Calculated properties

| Compound | Case | Method | Remark | Result |
|---|---|---|---|---|
| amorphous multicomponent oxide with In, Ga and Zn cations in a mole ratio of 5:1:6 | In atom (bonded to 7 O at 2.20 to 2.52 Å), non-defective cell, melt-quench realization 7 | LAK on r²SCAN geometries | such values missed their lab check, which had only other elements; a learned potential made the glass | quadrupole coupling C_Q of ¹¹⁵In 136 MHz |
| amorphous In-Zn mixed oxide with a molar In-to-Zn ratio of 1:1 | O atom (bonded to 2 In and 2 Zn; to 2 In and 3 Zn without the defect; 3.80 Å from the defect) at interstitial H (charge -1; as H on metal; nearest metals Zn at 1.7 Å, In at 1.9 Å, Zn at 2.9 Å, Zn at 3.3 Å and Zn at 3.4 Å) | r²SCAN | not checked against measurements; a learned potential made the glass; usually not the lowest form at this charge; includes a lasting rearrangement of the glass; without the cell's charged background, about 0.2 eV higher per unit of positive charge; with the core hole its sign may differ | initial-state O 1s binding-energy shift (relative to its element's mean in the defect-free film) 0.16 eV; initial-state O 1s binding-energy shift (relative to the same atom without the defect) 0.12 eV |
| aminated m-HfO2(001) surface with bridging NH2 and bridging OH coverages of 3.8 and 3.8 nm⁻², respectively | reacted WF6 (split into F5H2NW (with NH2 from the slab, on Hf and O) and F (on Hf)), coverage 0.95 × 10¹⁴ cm⁻² | r²SCAN on r²SCAN+rVV10 geometries | the surface is metastable, as it has a lower form; other products may be lower | shift of the vacuum level by the adsorbate (relative to the adsorbate-free surface) 0.42 eV |
| fluorinated α-Al2O3(0001), with 15.3 F per nm² | reaction Al(CH3COO)* + F* + CH3COOH(g) → Al(CH3COO)2* + HF(g) at a top Al atom (originally bonded to 3 O and 3 F), 1.37 nm² cell | r²SCAN+rVV10 | not checked against measurements | reaction energy of the ligand's uptake 0.73 eV |